Calculated properties

orthorhombic O6SrV2 [Pnma] by r2SCAN+U => κL along a at room temperature (BTE, r2SCAN+U) 2.30 W/(m·K), lattice thermal conductivity along the b axis at room temperature (BTE, r2SCAN+U) 6.58 W/(m·K), phonon thermal conductivity in the c direction at room temperature from the BTE with r2SCAN+U force constants 1.75 W/(m·K), r2SCAN+U Boltzmann-transport lattice thermal conductivity κl along the highest-κ direction at room temperature 6.58 W/(m·K), r2SCAN+U BTE phonon MFP at 50% thermal conductivity accumulation at room temperature 11.9 nm, r2SCAN+U BTE mean phonon thermal conductivity at room temperature neglecting phonon-isotope scattering 3.56 W/(m·K)